Crystal; Space group; System; Method; Remark; Formation energy per atom [eV atom⁻¹]; measured
tungsten chromium sulfide (WCrS4); P-6m2, no. 187; -; optB86b-vdW; doubtful: it includes the strain energy of another functional's geometry; -0.9; -
manganese iron gallium carbide (Mn3Fe3Ga2C2); P-4m2, no. 115; -; MACE-MPA-0 (machine-learned potential); -; -0.1; -
lanthanum arsenide (LaAs); P63/mmc, no. 194; initialized in the NiAs-type phase; RPBE; -; -1.4; LaAs (NaCl structure, Fm-3m): formation enthalpy = -73 kcal/mol
chalcopyrite CdGeAs2; I-42d; -; DFT (PBEsol); -; -0.1; formation enthalpy = -64.8 kJ/mol
BePbN2; P-6m2; -; DFT (LDA); doubtful: it includes the strain energy of another functional's geometry; 1.0; -
potassium bismuth oxide (KBiO2); R-3m, no. 166; -; DFT (PBEsol); -; -1.3; -
tantalum carbide (TaC); R3m, no. 160; -; revPBE; doubtful: it includes the strain energy of another functional's geometry; 0.2; TaC (cubic, Fm-3m): formation enthalpy = -142.7 kJ/mol (298 K)
ordered Sc0.5Ga0.5N; R-3m, no. 166; -; AM05; doubtful: it includes the strain energy of another functional's geometry; -1.0; -
vanadium nitride (V8N5); Cmmm, no. 65; -; optB86b-vdW; doubtful: it includes the strain energy of another functional's geometry; -1.1; -
Sc2Y3GaN6; P4mm; -; revPBE; doubtful: it includes the strain energy of another functional's geometry; -1.5; -
GePd6Si2; P-6, no. 174; -; PW91; -; -0.6; -
ordered Mg0.75Zn0.25O; Cmmm, no. 65; -; DFT (PBEsol); -; -2.4; -
PbSi; P63mc, no. 186; -; DFT (PBE); -; 0.4; -
Ga2SeS; P-6m2; -; DFT (LDA); doubtful: it includes the strain energy of another functional's geometry; -0.6; -
Cd6S3SeTe2; Pmm2, no. 25; -; DFT (LDA); -; -0.5; -
MgSb2Si; Pna21, no. 33; -; DFT (PBE); -; 0.0; -
ordered Hf0.25Zr0.5Ti0.25O2; P-4m2, no. 115; -; DFT (PBE); -; -3.3; -
ordered ZrS0.5Se1.5; P-3m1, no. 164; -; SCAN; doubtful: it includes the strain energy of another functional's geometry; -1.6; -
Y2MnAsO7; Imma; -; PBE+U; -; -2.9; -
yttrium scandium nitride (YSc4N5); R-3m, no. 166; -; PET-OMat-S (machine-learned potential); -; -1.9; -
GaSbSe2Te; Cm, no. 8; -; DFT (r2SCAN); doubtful: it includes the strain energy of another functional's geometry; -0.3; -
hafnium niobium silicide (HfNb3Si4); Pmmn, no. 59; -; optB88-vdW; doubtful: it includes the strain energy of another functional's geometry; -0.3; -
ordered Ge0.5Sn0.5Se0.5Te0.5; R3m, no. 160; -; WC; -; -0.3; -
C3GePb4; P-4m2, no. 115; -; rSCAN; doubtful: it includes the strain energy of another functional's geometry; 1.2; -
niobium manganese germanide (NbMnGe); P-62m, no. 189; -; vdW-DF-cx; doubtful: it includes the strain energy of another functional's geometry; -0.4; -
Co-Cu-Au-In compound CoCu2Au3In6; P2/m, no. 10; -; DFT (PBEsol); doubtful: it includes the strain energy of another functional's geometry; 0.0; -
cobalt palladium silicide (Co3PdSi4); R3, no. 146; -; LAK; doubtful: it includes the strain energy of another functional's geometry; -0.2; -
2H-CSi; P63mc, no. 186; initial structure: wurtzite; DFT (PBE); doubtful: it includes the strain energy of another functional's geometry; -0.3; CSi (phase not stated): formation enthalpy = -65.3 kJ/mol, or -0.338 eV/atom (298 K)
Ca-Pd-Zr-Sn compound CaPd2ZrSn2; R3m, no. 160; -; DFT (PBE); -; -0.7; -
barium strontium lead oxide (Ba2SrPb3O9); Pm, no. 6; -; DFT (r2SCAN); doubtful; -1.9; -
Ge3As4; P63/m; -; DFT (r2SCAN); -; 0.2; -
Hg-Ga compound Hg2Ga; P-62m, no. 189; -; DFT (PBEsol); -; 0.0; -